First-principles data

In experiments on ZnSiAs2 (I-42d), the refractive index is 3.19 (chalcopyrite, at 10600 nm). HSE06, on the structure from r²SCAN+rVV10, of the electrons alone, at long wavelengths gives chalcopyrite ZnSiAs2 (space group I-42d) a birefringence in HSE06 of 0.025 and a refractive index in HSE06 of 3.196. HSE06, on the structure from r²SCAN, of the electrons alone, at long wavelengths gives monoclinic B1 Ba1 K1 O3 (space group C2/m, No. 12) a birefringence in HSE06 of 0.062 and a refractive index in HSE06 of 1.690. Experiment gives Gd2Ti2O7 (Fd-3m) a refractive index of 2.34 (film, approximate). HSE06, on the structure from r²SCAN, of the electrons alone, at long wavelengths predicts that Gd2Ti2O7 (space group Fd-3m) has a birefringence in HSE06 of 0.000 and a refractive index in HSE06 of 2.233. HSE06, on the structure from r²SCAN, of the electrons alone, at long wavelengths gives monoclinic ZnSn₃Nb₂O₉ (zinc tin niobium oxide) (space group Cm, No. 8) a birefringence in HSE06 of 0.099 and a refractive index in HSE06 of 2.273.